DFT results

Y3Ru2Ni (P4/mmm) | r2SCAN+rVV10 | energy of formation -0.35 eV/atom
Ca₂AuGa intermetallic (Amm2) | HSE06 (remark: doubtful: it includes the strain energy of another functional's geometry) | energy of formation -0.57 eV/atom
θ-Al2O3 (C2/m) | PBEsol+D3 (remark: doubtful: it includes the strain energy of another functional's geometry) | energy of formation -3.08 eV/atom; vs observed: Al2O3 (corundum, R-3c): formation enthalpy = -1675.7 kJ/mol (298 K, internally consistent dataset, optimised value)
Cu₄CrFeSi₂Se₈ (Amm2) | PBEsol | energy of formation -0.22 eV/atom
Ge3Si2C (P3m1) | PET-OMAD-S (machine-learned potential) | energy of formation 0.37 eV/atom
rhodium nickel boride Rh₃NiB₂ (C2/m) | HSE06 (remark: doubtful: it includes the strain energy of another functional's geometry) | energy of formation -0.36 eV/atom
HfZr2Se2Te4 (Cm) | optPBE-vdW | energy of formation -1.05 eV/atom
MgRhCuSn intermetallic (F-43m) | vdW-DF-cx (remark: doubtful: it includes the strain energy of another functional's geometry) | energy of formation -0.30 eV/atom
WPd₄Au intermetallic (Pmmm) | PBEsol | energy of formation -0.12 eV/atom
strontium indium gallium oxide Sr₂InGaO₅ (Ima2) | rMS-RPBEl (remark: doubtful: it includes the strain energy of another functional's geometry) | energy of formation -2.10 eV/atom
YbGa intermetallic (Pm-3m) | MS-PBEl (remark: doubtful: it includes the strain energy of another functional's geometry) | energy of formation -0.55 eV/atom
SiSTe (P2₁/c) | LDA | energy of formation -0.34 eV/atom
GaAlBAs3 (Imm2) | MACE-MPA-0 (machine-learned potential) | energy of formation -0.11 eV/atom
yttrium palladium silicide YPd₂Si (P6₃/mmc) | r2SCAN+rVV10 | energy of formation -0.92 eV/atom
Sb₄SiSe₈ (F-43m) | WC | energy of formation -0.25 eV/atom
TiSnS₃Se (P3m1) | LDA | energy of formation -0.90 eV/atom